Formula & Case & Functional & Stretched Ru-C bond length in the TS geometry (bond breaking) [angstrom] & ν_imag of the transition state (magnitude, slab frozen) [cm^-1] & Bader charge on the adsorbate in the transition state (net) [e] & Zero-point vibrational energy correction to the forward reaction barrier [eV] \\
\hline
reaction RuCp2* → Ru(Cp)* + (Cp)* on Ru(10-15) precovered with 8.9 NH per nm² & 1.69 nm² cell & rev-vdW-DF2 & 2.61 & 78 & -0.47 & -0.13 \\